First-principles data

When a Ga atom (with a share of the trapped electrons; neighbours O at 1.84, 1.90 and 1.99 Å; nearest metal Zn at 2.51 Å; 1.69 Å from the defect) at an O vacancy (charge 0; the missing O was bonded to 1 In, 1 Ga and 2 Zn; nearest metals Ga at 1.7 Å, Zn at 1.8 Å, Zn at 2.3 Å, In at 2.4 Å and Zn at 3.2 Å) in amorphous InGaZnO4 is calculated with HSE06 on r2SCAN geometries (remark: such values missed their lab check; a learned potential made the glass), the ⁷¹Ga C_Q is -25.4 MHz and the ηQ is 0.76.